First-principles data

We ran revTPSS on Sc3InAlN5 (R3m) and found that its harmonic average of the effective mass of holes over crystal directions is 0.583 m₀.
When As2Au4Sc (P42/mnm) is calculated with DFT (LDA), the density of electronic states g(E) within roughly 0.4 eV on either side of the Fermi level is 0.393 states/eV per atom.
We ran DFT-HSE06 on Cl6CoInMg (P312) and found that its calculated direct band gap is 1.793 eV.
We ran DFT-HSE06 on CuPtScSn (F-43m) and found that its density of electronic states g(E) within roughly 0.2 eV on either side of the Fermi level is 0.226 states/eV per atom and its mean Fermi speed is 5.966 10⁵ m/s.
When AgBPt (P-3m1) (-3% [11-20] uniaxial strain) is calculated with r2SCAN+D3(BJ)-ATM+SOC (remark: doubtful: the cells may differ in a second way, such as a distortion that only some of them made, so their differences needn't come from the stated change), the density of electronic states g(E) within roughly 0.4 eV on either side of the Fermi level is 0.351 states/eV per atom.
We ran PBEsol+D3 on CaHgAs (C2/m) and found that its lowest q = 0 optical phonon frequency ν_opt (minus sign if imaginary) is 54.21 cm^-1.
When MgZrS2 (P63/mmc) is calculated with SCAN, the formation energy per atom is -1.71 eV atom⁻¹.
When ilmenite zinc metastannate is calculated with rigid-ion Morse (force field), the mean atomic volume is 11.2 Å3/atom.
When Si2N2O (Cmc21) is measured, the refractive index is 1.855 (sinoite, at 589 nm, middle principal value). We ran DFT-PBEsol on sinoite (disilicon dinitride oxide) and found that its relative permittivity ε_r (electronic contribution, averaged over directions) is 3.392 and its long-wavelength index of refraction (isotropic average) is 1.842.
We ran DFT-r2SCAN on AlGeHf (Cmcm) and found that its density of electronic states g(E) within roughly 0.2 eV on either side of the Fermi level is 0.404 states/eV per atom.
When AuBa4Co2Zn (P-6m2) is calculated with DFT-HSE06, the calculated E_gap is 0.00 eV.
Experiment gives Nb2O5 (U3O8 type) a band gap of 3.3 eV. We ran EV93 on N-niobium pentoxide and found that its calculated E_gap is 2.16 eV.
When Ba3CaGe2O8 (P-3m1) is calculated with DFT-r2SCAN, the CBM effective mass is 0.41 m₀.
We ran DFT-PBEsol on TlCuBrI (P3m1) and found that its CBM effective mass is 0.48 m₀.
We ran MACE-MPA-0 (machine-learned potential) on MgCdTe2 (P4/mmm) and found that its mean atomic volume is 28.1 Å3/atom.
When AlIn7P8 (Amm2) is calculated with DFT-PBEsol (remark: without LO-TO splitting), the highest optical phonon frequency at Γ is 400 cm^-1.
Experiment gives Ne (solid, Fm-3m) an electron mass of 0.5 m_e (from Wannier series of Xe impurity, impurity exciton spectra). We ran HLE17 on Ne (Fm-3m) (remark: doubtful: the result may owe much to the strain of another method's geometry) and found that its CBM effective mass is 0.83 m₀.
When AsS5Sc3Y3 (Cm) is calculated with DFT-HSE06, the formation energy per atom is -2.04 eV atom⁻¹.
When SSe5Sn2Zr (P3m1) is calculated with PET-OMat-S (machine-learned potential) (remark: doubtful: it includes the strain energy of another functional's geometry), the formation energy per atom is -0.70 eV atom⁻¹.
We ran DFT-r2SCAN on AlIn6Sb7 (R3m) (remark: doubtful: the gap is so narrow that the bands may be inverted) and found that its harmonic average of the effective mass of holes over crystal directions is 0.044 m₀.
When TaAu3 (Pmmn) is calculated with DFT-PBEsol, the bulk modulus is 207 GPa.
We ran rMS-RPBEl on CoHfMnRh (F-43m) (+1% [001] uniaxial strain) and found that its density of electronic states g(E) within roughly 0.2 eV on either side of the Fermi level is 0.378 states/eV per atom, its mean Fermi speed is 4.205 10⁵ m/s, its spin polarization ratio near the Fermi energy is 60.73 % and its maximum site-projected spin moment is 3.817 μ_B.
We ran DFT-r2SCAN on SrS (Pm-3m) and found that its CBM effective mass is 0.38 m₀.
We ran BEEF-vdW on NiPd2Sc (P4/mmm) (spin-polarized, FM) and found that its density of electronic states g(E) within roughly 0.4 eV on either side of the Fermi level is 0.889 states/eV per atom, its spin polarization ratio near the Fermi energy is -13.71 % and its maximum site-projected spin moment is 0.175 μ_B.
We ran r2SCAN+D3(BJ) on C7H6N4Te (P-1) (remark: doubtful: the cell isn't fully relaxed) and found that its CBM effective mass is 3.61 m₀.
We ran DD-r2SCANH on Ag2SiS3 (Cmc21) and found that its calculated direct band gap is 3.138 eV.
When Ga2In2SSe3 (Pm) (biaxially strained by -1.2% in the (001) plane) is calculated with EV93, the harmonic average of the effective mass of holes over crystal directions is 0.446 m₀.
When PbTaY (P4/nmm) is calculated with PET-MAD-S 1.6 (machine-learned potential), the mean atomic volume is 24.4 Å3/atom.
We ran PET-OMat-S (machine-learned potential) on La3Mg3PdPt2 (P-62m) (remark: without LO-TO splitting) and found that its highest optical phonon frequency at Γ is 252 cm^-1.
We ran DFT-r2SCAN on PdRh2Sr2 (Immm) and found that its ρ is 7.116 g/cm3, its ⟨d_NN⟩ is 2.797 Å, its a is 4.722 Å, its unit cell dimension b is 5.108 Å, its lattice constant c is 9.433 Å and its mean distance between the palladium site and the 4 closest atoms is 2.698 Å.
When MoPt4W (C2/m) (biaxially strained by -0.8% in the (100) plane) is calculated with DFT-r2SCAN, the density of electronic states g(E) within roughly 0.2 eV on either side of the Fermi level is 0.538 states/eV per atom, the E_strained − E_unstrained is 3.863 meV per atom and the average in-plane stress (tensile positive) is -5.171 GPa.
When SSeW (P-6m2) is calculated with rev-vdW-DF2, the mean atomic volume is 19.2 Å3/atom.